C3N6Sm2 (space group No. 12) / DFT-r2SCAN / volume: 14 Å³/atom